crystal; system; method; remark; result
bare, unpassivated (100) MgO; "surface Mg atom (bonded to 5 O, and to N of the adsorbate; 0.2 Å above the adsorbate-free surface's top heavy atom; one of 3 alike) beside intact adsorbed Hf(NMe2)4, adsorbed at a surface density of 0.71 × 10¹⁴ per cm²"; r2SCAN ΔSCF on r2SCAN+rVV10 geometries; its lab check passed, but had no case like this; "ΔE_B(Mg 2p3/2) relative to the substrate line 0.37 eV; Mg 2p3/2 BE shift from the substrate line (initial-state part only) 0.33 eV; final-state relaxation term in BE(Mg 2p3/2) − BE(substrate Mg 2p3/2) 0.04 eV"
amorphous SiO2 with 4.1 OH/nm²; "bis(ethylcyclopentadienyl)ruthenium adsorbed on a full inhibitor layer of 1,2,4-triazole (bound by triazole + OH* → C2H2N3* + H2O; 3.4 per nm²), less one molecule per cell,, 1.45 nm² periodic slab model"; transition-state theory on HSE06-D3(BJ)//r2SCAN+rVV10; "not checked against measurements; one patch of a glass that a learned potential made; the slab has a lower form; with estimated vibrations"; "Arrhenius activation energy for molecular desorption (250 °C) 0.88 eV; log10[k_des,mol (s⁻¹)] at 150 °C 7.8; log10[k_des,mol (s⁻¹)] at 250 °C 9.8; log10[k_des,mol (s⁻¹)] at 350 °C 11.1"